At the HSE06 ΔSCF on r²SCAN+rVV10 geometries level, a surface As atom (bonded to S and 2 Ga; level with the surface's top heavy atom; one of 4 alike) of GaAs(100)-(2×2), ending in As-S pairs (remark: its lab check passed, but had no case like this) shows an As 3d5/2 relative binding energy (substrate line set to zero) of 0.42 eV.

At the RPBE ΔSCF on r²SCAN+rVV10 geometries level, an As atom (bonded to 4 Mo of the surface) of reacted AsH3 (split into As (on Mo) and 3 × H (on Mo)) on bare (110)-oriented molybdenum surface (adsorbed at a surface density of 0.89 × 10¹⁴ per cm²) (remark: not checked against measurements; other products may be lower) shows a shift in As 3d5/2 core ionisation energy (binding energy plus adsorbate-free surface work function) relative to arsenic attached to 3 H in AsH3 gas of -4.23 eV.

According to r²SCAN ΔSCF on r²SCAN+rVV10 geometries, an As atom (bonded to 3 H, and to Ni of the surface) of intact adsorbed AsH3 on bare NiSi(010), in the setting Pnma, whose b is the shortest axis (coverage 0.89 per nm²) (remark: not checked against measurements; the thin slab distorts; the surface is metastable, as it has a lower form; at best metastable, as a reacted form is lower) has a shift in As 3d5/2 core ionisation energy (binding energy plus adsorbate-free surface work function) relative to arsenic attached to 3 H in AsH3 gas of -1.57 eV, an initial-state As 3d5/2 binding energy shift (vs. As bound to 3 H in gaseous AsH3, work function of the adsorbate-free surface added) of 1.47 eV and a screening contribution to the As 3d5/2 binding energy shift with respect to As bound to 3 H in gaseous AsH3, with the work function of the adsorbate-free surface added of -3.04 eV.

According to PBEsol ΔSCF on r²SCAN+rVV10 geometries, an As atom (bonded to 3 H, and to Ti of the surface) of intact adsorbed AsH3 on pristine TiN(100) (adsorbed at a surface density of 0.86 × 10¹⁴ per cm²) (remark: not checked against measurements) has a shift in As 3d5/2 core ionisation energy (binding energy plus adsorbate-free surface work function) relative to arsenic attached to 3 H in AsH3 gas of -2.43 eV.